## O<sub>2</sub>STi<sub>2</sub> (C2)
hybrid DFT (HSE06) results
remark: doubtful: the cell and its end members may not have kept one structure
Ti<sub>2</sub>O<sub>3</sub>–Ti<sub>2</sub>S<sub>3</sub> mixing energy (Immm endmembers as reference): 187.9 meV/atom